According to DD-PBE0, diffusion of the B interstitial or interstitialcy along the Σ19 (331)[1-10] symmetric tilt grain boundary in diamond-cubic Si (charge 0) (remark: not checked against measurements; its electronic state is unsure) has a segregation energy from the same defect in bulk Si (negative if bound) of -0.93 eV. At the HSE06 (partly with r2SCAN force constants) + T-matrix and Boltzmann transport level, In on Ga's site in α-Ga2O3 (R-3c) (neutral, 1e20 defects/cm³, averaged over directions) (remark: the same calculation in r2SCAN missed its lab check) shows a reduction of the lattice thermal conductivity at 300 K of 4.4 % and an added thermal resistivity at 300 K of 3.1 m K/kW. At the r2SCAN+rVV10 level, the reaction O-H* + AlH3(NMe3) → O-AlH2(NMe3)* + H2 (AlH3(NMe3) = trihydrido(trimethylamine)aluminium) on SiOCH model surface of methylated a-SiO$_2$ (2.8 Si-CH$_3$/nm², 1.4 OH/nm²) (simulation cell cross-section 1.45 nm²) (remark: one patch of a glass that a learned potential made; the slab may have a lower form) shows a Bader charge of the reacting O atom at the transition state of -1.56 e and a Bader charge of the reacting Al atom at the transition state of 2.40 e. At the HSE06 level, the S adatom on freestanding monolayer 2H-WS$_2$ under 4% biaxial tensile strain shows a most stable charge with Fermi level in mid gap of 0.00 e and an only stable charge of 0.00 e. According to ωB97M(2) with measured sublimation enthalpies and rev-vdW-DF2's formation energy of the solid, the reaction Co(CO)3(NO)(g) + 2 SiH3CH3(g) → CoSi2(s) + HCN(g) + 4 CO(g) + 11/2 H2(g) (remark: the same calculation in ωB97M-V missed its lab check) has a reaction enthalpy at 298 K of 3.07 eV. At the RPBE level, an ordered alloy with Zn on 1 of 8 Ga sites in GaAs (F-43m) (neutral Ga7ZnAs8 cell of symmetry F-43m, in tension along [111], other stresses relaxed) shows a true tensile stress (at 1% tensile strain) of 0.93 GPa, a true tensile stress (at 2.5% tensile strain) of 2.29 GPa, a true tensile stress (at 5% tensile strain) of 4.45 GPa, a true tensile stress (at 7.5% tensile strain) of 6.40 GPa, a true tensile stress (at 10% tensile strain) of 8.06 GPa and a true tensile stress (at 12.5% tensile strain) of 9.25 GPa. According to rev-vdW-DF2, the band of the antisymmetric Al-N stretch of NH bonded to three Al (mixed with the skeletal bend at NH bonded to three Al; skeletal bend at Al bonded to three N and O; 9 modes per cell) on AlN(10-10), with one OH on each top Al and one H on each top N (0.9 nm² cell) (remark: not checked against measurements) has an infrared intensity (per cell, field normal to the surface) of 4.0 km/mol. At the HSE06 level, O_i point defect near the interface of a-Al$_2$O$_3$ on a-InGaZnO$_4$ (within amorphous InGaZnO$_4$, 1.5 Å off interface 1, attached to 1 O in charge state q = +2, to 1 Al and 1 Ga in charge state q = -2, electron chemical potential at the VBM of a-InGaZnO$_4$, O$_2$ molecules as reference) (remark: one site in one model; includes a wider rearrangement of the stack; not converged with the cell's size; not checked against measurements) shows a formation energy (charge +1) of -0.29 eV. At the PBEsol level, H migration by the interstitial mechanism in rock-salt TiC (Fm-3m) (path: the lowest for long-range travel) (remark: a doubtful electronic state; not checked against measurements) shows a migration barrier of 0.36 eV, a migration volume (positive if pressure raises the barrier) of -1.0 Å³, a slope of the migration barrier with tensile biaxial strain in the (001) plane of 26 meV/% and a slope of the migration barrier with tensile strain under uniaxial stress along [100] of 11 meV/%. According to ωB97M-V/SMD//B3LYP-D4, HF/H$_3$O⁺-mediated cleavage of the Ti–N bond in aqueous solution (oxidised titanium nitride surface modelled as a Ti(OH)$_3$-NHTi(OH)$_3$ cluster) (reactants plus 3 explicit H2O, preformed etchant complex conc. 1 M, incoming group attaches to the metal first) (remark: this method missed its lab check; the metal has fewer neighbors than in many solids, so may react far more easily than its film; the metal may hold too few waters; ωB97M-V's barriers on metals are below measured ones; forms with a further bridge, which can be much lower, were left out) has a gas-phase electronic part of the Gibbs energy barrier at 25 °C of 47.4 kJ/mol, a continuum solvation part of the Gibbs energy barrier at 25 °C of -11.7 kJ/mol, a zero-point part of the Gibbs energy barrier at 25 °C of -12.1 kJ/mol, a thermal enthalpy part of the Gibbs energy barrier at 25 °C of 1.8 kJ/mol and an entropic (-TΔS) part of the Gibbs energy barrier at 25 °C of -4.4 kJ/mol. According to HSE06, w-AlN:Y with Y at 25% of cation sites, filling adjacent (0001) cation layers successively (relaxed lattice, Al$_{36}$Y$_{12}$N$_{48}$ simulation cell) (remark: this method missed its lab check) has a calculated band gap (counting any defect levels) of 3.52 eV. According to r2SCAN+rVV10, the removal of one surface atom as Cu(g) on initially unpassivated copper (110) surface with sulfur adsorbed to an areal density of 1.4 atoms/nm² (0.72 nm^2 surface supercell) (remark: not checked against measurements; an upper bound) has a removal energy (at the easiest site found, with any ligands taken from the surface) of 4.52 eV. According to ωB97M-V//ωB97X-D3(BJ), the ZnH + Cl⁺ dissociation channel of isolated ZnHCl⁺ (remark: not checked against measurements) has a dissociation energy at 0 K of 6.32 eV. According to PBE0-D3(BJ)//ωB97X-D3(BJ), the gas-phase dissociation SiMe3(NHSiMe3) → SiMe2(NHSiMe3) + CH3 (remark: not checked against measurements) has a bond dissociation energy at 0 K of 3.77 eV. According to r2SCAN, HfBi2 (Pnnm) (r2SCAN structure, axes c < a < b) (remark: without dispersion, so weakly bound layers or chains may lie too far apart) has a ballistic conductance per area (across the (111) plane) of 0.109 ×10¹⁵ S/m². At the ωB97M-V/SMD//B3LYP-D4 with 12 explicit outer waters level, the ligand exchange [NbO(OH)3(H2O)2] + C2H2O4 → [NbO(C2O4)(OH)(H2O)2] + 2 H2O in water (ligand, in any protonation state: oxalate) (remark: not checked against measurements, and ωB97M-V/SMD's mean absolute error on binding constants is 1.8 log units) shows a log10 of the equilibrium constant at 25 °C of 8.2 and a standard Gibbs energy of reaction at 25 °C of -46.8 kJ/mol. At the rev-vdW-DF2 level, a 2-atom Ru cluster on β-Si$_3$N$_4$(10$\bar{1}$0) with 4.5 NH$_2$ and 4.5 NH per nm² (lowest-energy geometry found, no chemical reaction with the support) (remark: the same calculation in r2SCAN+rVV10 missed its lab check; may include a change of the surface itself; a lower flat form between the capping groups may have been missed; rests on an intact structure that is metastable against reacting with the surface) shows a binding energy per atom against isolated adatoms (positive if bound) of 0.90 eV and an energy to detach one atom as an isolated adatom of 1.80 eV. At the r2SCAN+rVV10 level, an O atom (bonded to N) of intact adsorbed N2O on Ru(0001)-(2×2) with 0.25 ML of O in hcp sites (surface coverage 0.99 nm⁻²) (remark: at best metastable, as a reacted form is lower) shows a bond length O-N of 1.18 Å and a height above the adsorbate-free surface's top heavy atom of 3.2 Å. At the rev-vdW-DF2 on r2SCAN+rVV10 geometries level, one W atom on free-standing monolayer 1H-WS2 with a vacancy of one W and three of its S neighbours (cut from the upper face) (remark: not checked against measurements; the top is a crossing of two electronic states; assumes that the spin changes freely; leaving the opening costs more) shows a barrier to pass through the sheet from where it lands (from below) of 0.97 eV. According to scalar-relativistic r2SCAN, an isolated pair of neutral Cr and Ge atoms (lowest electronic state found, the interaction energy over the bare nuclei's repulsion) (remark: not checked against measurements) has a screening function (1.2 Å apart) of 0.00432, a screening function (1.3 Å apart) of 0.00290, a screening function (1.4 Å apart) of 0.00192, a screening function (1.5 Å apart) of 0.00124, a screening function (1.6 Å apart) of 0.000751 and a screening function (1.8 Å apart) of 0.000160. At the HSE06-D3(BJ)//r2SCAN+rVV10 level, the reaction Mg* + 2 F* + 2 NH3(g) → Mg vacancy + MgF2(NH3)2(g) at a top Mg atom (originally bonded to 5 F) on MgF$_2$ (110) surface (1.58 nm^2 surface supercell) (remark: not checked against measurements) shows an overall reaction energy per atom removed of 3.72 eV. According to RPBE on r2SCAN geometries, the recoil ejection of OH from the surface of hydroxylated α-Al2O3(1-102), with 4.1 terminal OH and 4.1 bridging OH per nm² (kick along the outward normal to the group OH as a whole, which has 1 O-Al bond to the surface and whose O lies 0.75 Å below the highest atom, 1.22 nm² cell at 0 K) (remark: not checked against measurements) has a frozen-atom removal energy (to take neutral OH far away with every atom frozen) of 5.74 eV. According to harmonic transition-state theory on RPBE//rev-vdW-DF2, the reaction of adsorbed Si$_3$H$_8$ with adsorbed F to form adsorbed SiH$_3$SiH$_2$SiH$_2$ and adsorbed HF on the Si-terminated (110) facet of Mo$_3$Si has a log10 of the forward rate constant in s⁻¹ (200 °C, per site at unit coverages) of -3.6, a log10 of the forward rate constant in s⁻¹ (300 °C, per site at unit coverages) of -0.6 and a log10 of the forward rate constant in s⁻¹ (400 °C, per site at unit coverages) of 1.5. According to HSE06 on r2SCAN geometries, a Zn atom (bonded to 4 O; 2.99 Å from the defect) at interstitial H (charge +1; as a hydroxyl; nearest metals Zn at 2.3 Å, In at 2.3 Å, Zn at 2.4 Å, Ga at 2.7 Å and Zn at 3.0 Å) in In-Ga-Zn oxide (amorphous, 2:1:3 metal atomic ratio) (remark: such values missed their lab check; a learned potential made the glass) has a quadrupole coupling C_Q of ⁶⁷Zn of 17.9 MHz. At the r2SCAN with semicore states level, an In atom (bonded to 6 O at 2.13 to 2.21 Å) in In-Ga-Zn oxide (amorphous, 2:1:1 metal atomic ratio) (quenched sample no. 5, free of defects) (remark: such values missed their lab check, which had only other elements; a learned potential made the glass) shows a quadrupole coupling C_Q of ¹¹⁵In of -89 MHz. According to r2SCAN-D4//ωB97X-D3(BJ), the gas-phase reaction H2O + Si(OCH3)(OSiH3)3 → Si(OH)(OSiH3)3 + CH3OH (second reactant: a molecular model of a methoxy group; surface modeled: silica) (remark: not checked against measurements) has an activation enthalpy at 298 K (from separated reactants, singlet path) of 259.6 kJ/mol. According to LAK on r2SCAN geometries, a Ga atom (bonded to 4 O; 3.70 Å from the defect) at interstitial H (charge -1; as H on metal; nearest metals Zn at 1.6 Å, Zn at 1.7 Å, Zn at 2.5 Å, Zn at 2.9 Å and Zn at 3.1 Å) in low-density amorphous InGaZnO$_4$ (5.53 g/cm³) (remark: such values missed their lab check; a learned potential made the glass; usually not the lowest form at this charge; includes a lasting rearrangement of the glass; the sign means little, as η is near 1) has a quadrupole coupling C_Q of ⁷¹Ga of 7.4 MHz. At the HSE06 level, freestanding 1T-ZrS$_2$ monolayer with one Zr vacancy (remark: depends on the cell's size; not checked against measurements) shows a formation energy when neutral (from hcp Zr) of 7.55 eV, a formation energy when neutral (Zr-rich) of 7.55 eV and a formation energy when neutral (S-rich) of 2.25 eV. According to ωB97M-V/SMD//B3LYP-D4, the third activated complex of the reaction in which H$_2$SO$_4$ splits the silicon–oxygen bond of Si(OH)$_2$F-OSi(OH)$_3$ (a cluster mimicking SiO$_2$) in aqueous solution (3 further explicit waters, etchant at 1 mol/L, its parts already together, associative path; at this point: Si-O breaks) has a Si-O Wiberg bond order (bond to the leaving group) of 0.19, an intrinsic atomic orbital charge on the central Si of 1.97 e and an intrinsic atomic orbital charge on the leaving O of -0.87 e. At the RPBE//rev-vdW-DF2 level, the reaction SiH2Cl2* → SiH2Cl* + Cl* on Si-terminated C54-TiSi2(111) precovered with 8.8 Si per nm² (1.36 nm² cell) shows a reverse activation barrier from the separately adsorbed products of 1.37 eV and an energy of the transition state relative to the gas-phase reactant of 1.20 eV. At the ωB97X-D3(BJ) level, gaseous WF2Cl (name: chlorodifluorotungsten) shows a zero-point energy of 0.136 eV. At the r2SCAN+rVV10 level, Zn(C2H5)2 on bare W(110) (intact molecule, surface coverage 0.88 nm^-2) (remark: this method missed its lab check; at best metastable, as a reacted form is lower in r2SCAN+rVV10) shows an adsorption energy (negative if bound) of -2.23 eV.